r2SCAN predicts that BaYMg4 (F-43m, No. 216) has a density of electronic states at εF of 0.66 per eV per atom. r2SCAN+rVV10 predicts that Bi4As3Se (Pm) has a density of electronic states at εF of 0.36 per eV per atom. r2SCAN predicts that YPd2In7 (I4/mmm, No. 139) has a density of electronic states at εF of 0.30 per eV per atom. r2SCAN gives Ag4Zn (I4/mmm, No. 139) a density of electronic states at εF of 0.26 per eV per atom. r2SCAN predicts that ScPdZn3 (Pm-3m) has a density of electronic states at εF of 0.51 per eV per atom. r2SCAN predicts that Y3Pt2 (R-3, No. 148) has a density of electronic states at εF of 1.13 per eV per atom. r2SCAN predicts that Ti4Ta2Ge3C3 (C2/c, No. 15) has a density of electronic states at εF of 0.38 per eV per atom. r2SCAN predicts that La4Rh2Ir (Fdd2, No. 43) has a density of electronic states at εF of 0.62 per eV per atom. r2SCAN+rVV10 gives lanthanum monosulphide (P63/mmc, No. 194) a density of electronic states at εF of 0.20 per eV per atom. r2SCAN gives Sc3WMn8 (P1, No. 1) a density of electronic states at εF of 0.77 per eV per atom. r2SCAN gives Hf3Ti3In2 (Pmmm) a density of electronic states at εF of 0.70 per eV per atom. r2SCAN gives Cu2NiSnS4 (C2) a density of electronic states at εF of 0.11 per eV per atom.